DFT results

We ran r²SCAN on La2OTe2 (Ibam) and found that its formation enthalpy is -2.6 eV per atom.
We ran HSE on NaMg4SbBi2 (P4/mmm) and found that its computed energy band gap is 0.7 eV.